Computed values

formula, case, functional, remark, "mean O 1s binding energy shift in the initial-state approximation, relative to the same atoms without the defect [eV]"
low-density non-crystalline InGaZnO4 (mass density 5.24 g/cm³), "22 O atoms (those within 4 Å of the defect) at an O vacancy holding one H (charge -1; as H on metal; the missing O was bonded to 2 In and 1 Zn; nearest metals In at 1.6 Å, In at 1.8 Å, Zn at 2.2 Å, Zn at 2.6 Å and In at 3.4 Å)", DFT (r2SCAN), "not checked against measurements; a learned potential made the glass; metals trap two of the electrons, and in HSE06 such forms are almost never as stable as charge +1; without the cell's charged background, about 0.2 eV higher per unit of positive charge", 0.03